Computed values

Calculations on the reaction MoOF4 → MoOF3* + F* on amorphous Si3N4 with 4.3 NH2 and 4.3 NH per nm² (1.16 nm² cell) with r2SCAN+rVV10 (remark: one patch of a glass that a learned potential made; the slab has a lower form) yield a d_TS(F–Si) of the bond formed in the reaction of 1.83 Å, a d_TS(Si–N) of the bond cleaved in the reaction of 2.27 Å and a lower bound on the imaginary frequency of the transition state of 175 cm^-1.